{"compound": "gaseous GeMeBr2", "system": "name: dibromo(methyl)germanium", "method": "ωB97M-V//ωB97X-D3(BJ)", "Ge 4p contribution to the orbital from which the electron is removed in vertical ionisation [%]": 36, "Br 4p contribution to the orbital from which the electron is removed in vertical ionisation [%]": 31, "Ge 4s contribution to the orbital from which the electron is removed in vertical ionisation [%]": 17, "C 2p contribution to the orbital from which the electron is removed in vertical ionisation [%]": 9, "r_rms (ionized orbital, vertical ionization) [angstrom]": 2.0}
{"compound": "gaseous GeMe2Et", "system": "name: ethyldimethylgermanium", "method": "ωB97M-V//ωB97X-D3(BJ)", "Ge 4p contribution to the orbital from which the electron is removed in vertical ionisation [%]": 64, "C 2p contribution to the orbital from which the electron is removed in vertical ionisation [%]": 11, "Ge 4s contribution to the orbital from which the electron is removed in vertical ionisation [%]": 11, "H 1s contribution to the orbital from which the electron is removed in vertical ionisation [%]": 10, "r_rms (ionized orbital, vertical ionization) [angstrom]": 1.8}
{"compound": "gaseous GeEtCl", "system": "name: chloro(ethyl)germanium", "method": "ωB97M-V//ωB97X-D3(BJ)", "Ge 4p contribution to the orbital from which the electron is removed in vertical ionisation [%]": 34, "C 2p contribution to the orbital from which the electron is removed in vertical ionisation [%]": 27, "Ge 4s contribution to the orbital from which the electron is removed in vertical ionisation [%]": 16, "Cl 3p contribution to the orbital from which the electron is removed in vertical ionisation [%]": 13, "H 1s contribution to the orbital from which the electron is removed in vertical ionisation [%]": 6, "r_rms (ionized orbital, vertical ionization) [angstrom]": 1.9}